First-principles data

Formula; Case; Functional; Remark; Result
Si0.5Ge0.5(100)(2×1) with one F per dimer atom; etch step F(g) → F (on the site's own Si), with the surface's Ge-Si (the named bond) parted (the first reaction of F• near the Si-Ge dimer bond of (*Ge)2(*GeF)SiF), Si site with initial d(Si–F) = 1.59 Å and d(Si–Ge) = 2.38, 2.39, 2.46 Å, 1.22 nm² supercell; r²SCAN+rVV10; "its electronic state is in doubt; one random arrangement of the alloy; the etchant has already bound at the start; the saddle may be that of another motion"; "ΔZPE from the path's initial state to the transition state -0.03 eV; zero-point vibrational energy correction to the TS energy, with separated reactants as the zero of energy 0.02 eV"
amorphous In-Zn oxide (In:Zn = 5:1); "Zn atom (neighbours O at 1.95, 1.98, 2.06 and 2.17 Å; nearest metal Zn at 2.72 Å; 2.54 Å from the defect) at an O vacancy (charge +2; the missing O was bonded to 3 In and 1 Zn; nearest metals Zn at 2.5 Å, In at 2.6 Å, In at 2.7 Å, In at 2.7 Å and In at 3.0 Å)"; r²SCAN ΔSCF; "not checked against measurements; a learned potential made the glass; without the cell's charged background, about 0.2 eV higher per unit of positive charge"; Zn 2p binding energy relative to the average for zinc in the defect-free film 0.91 eV
bimolecular gas-phase insertion step SiH2 + SiH4 → Si2H6; -; transition-state theory with Eckart tunneling on PBE0-D3(BJ)//ωB97X-D3(BJ); "the same calculation in ωB97M-V missed its lab check on rates; part of the path wasn't followed, so the barrier may be higher; overstated, as the saddle lies below the reactants; may be far slower at low pressure"; "log₁₀ of the second-order rate constant (cm³ molecule⁻¹ s⁻¹) in the infinite-pressure limit at 100 °C -9.3; log₁₀ of the second-order rate constant (cm³ molecule⁻¹ s⁻¹) in the infinite-pressure limit at 200 °C -9.2; log₁₀ of the second-order rate constant (cm³ molecule⁻¹ s⁻¹) in the infinite-pressure limit at 300 °C -9.2; log₁₀ of the second-order rate constant (cm³ molecule⁻¹ s⁻¹) in the infinite-pressure limit at 400 °C -9.2"
bare Mo(110); reaction SiH3(NiPr2) → SiH3* + NiPr2* (SiH3(NiPr2) = (diisopropylamino)silane), 1.12 nm² cell; r²SCAN+rVV10; not checked against measurements; reaction energy to the adsorbed products, relative to the separated reactants -3.34 eV